{"compound": "a shorted capacitor of polar (Pca21) ZrO2 (001) between Mo(110) electrodes", "system": "8 cation planes thick, bcc Mo strained to fit the film, abrupt single-domain model, polarization counted from cubic fluorite, with 1/2 F added for each outermost cation at its top interface, polarized toward the top interface, at the interface that the polarization points toward", "method": "r2SCAN+rVV10", "remark": "not checked against measurements", "2D density of O(film)···Mo(electrode) close contacts [per nm²]": 11.3, "min. contact length (film O to electrode Mo) [angstrom]": 2.06, "average O(film)–Mo(electrode) contact distance [angstrom]": 2.15, "2D density of F(film)···Mo(electrode) close contacts [per nm²]": 1.3, "min. contact length (film F to electrode Mo) [angstrom]": 2.47, "average F(film)–Mo(electrode) contact distance [angstrom]": 2.47}